Within DFT (r2SCAN), Ni2V (Cmcm) is found to have a minimum V–Ni interatomic distance of 2.45 Å and a shortest Ni–Ni bond length of 2.48 Å. RhZn3K2F12 (C2/m) was studied in DFT (r2SCAN), where its minimum Rh–F interatomic distance equals 1.91 Å, its minimum Zn–F interatomic distance equals 1.95 Å and its minimum K–F interatomic distance equals 2.69 Å. PtNiZrSc (F-43m) was studied in DFT (r2SCAN), where its minimum Sc–Ni interatomic distance equals 2.82 Å, its minimum Sc–Pt interatomic distance equals 2.82 Å and its minimum Zr–Ni interatomic distance equals 2.82 Å. Within r²SCAN+rVV10, C9H9Br3N2O3 (P-1) is found to have a minimum H–N interatomic distance of 1.01 Å, a minimum C–H interatomic distance of 1.09 Å, a minimum C–O interatomic distance of 1.21 Å, a minimum C–N interatomic distance of 1.34 Å, a shortest C–C bond length of 1.39 Å and a minimum C–Br interatomic distance of 1.86 Å. Within DFT (r2SCAN), LaY3Ni8 (R3m) is found to have a shortest Ni–Ni bond length of 2.51 Å, a minimum Y–Ni interatomic distance of 2.92 Å and a minimum La–Ni interatomic distance of 2.97 Å. Within DFT (r2SCAN), AlZn16Y2 (R3m) is found to have a shortest Zn–Zn bond length of 2.52 Å, a minimum Zn–Al interatomic distance of 2.57 Å, a minimum Y–Zn interatomic distance of 3.03 Å and a minimum Y–Al interatomic distance of 3.09 Å. TlCs3Br4 (P2/c) was studied in r²SCAN+rVV10, where its minimum Tl–Br interatomic distance equals 3.36 Å and its minimum Cs–Br interatomic distance equals 3.51 Å. Within DFT (r2SCAN), Ti2CoRh (P4/mmm) is found to have a minimum Ti–Co interatomic distance of 2.64 Å and a minimum Ti–Rh interatomic distance of 2.64 Å. Within DFT (r2SCAN), FeNi9Ge2 (P4/mmm) is found to have a minimum Fe–Ni interatomic distance of 2.47 Å, a shortest Ni–Ni bond length of 2.47 Å and a minimum Ni–Ge interatomic distance of 2.50 Å. Within DFT (r2SCAN), Sr2Pd5Si3 (Ibam) is found to have a minimum Pd–Si interatomic distance of 2.39 Å and a minimum Sr–Pd interatomic distance of 3.13 Å. Within r²SCAN+U, PtNiPoO6 (P4_2nm) is found to have a minimum Pt–O interatomic distance of 1.99 Å, a minimum Ni–O interatomic distance of 2.02 Å and a minimum Po–O interatomic distance of 2.08 Å. Ru3NiAs4 (Pm) was studied in DFT (r2SCAN), where its minimum Ni–As interatomic distance equals 2.39 Å and its minimum Ru–As interatomic distance equals 2.40 Å.